Simulation summary

MS0 run on AgNi2IO6 in R3, rhombohedral, neutral Ni_Ag defect, supercell size: 40 atoms (remark: doubtful) finished: total spin moment per cell = 11 μ_B, largest local magnetic moment (spin contribution) = 1.638 μ_B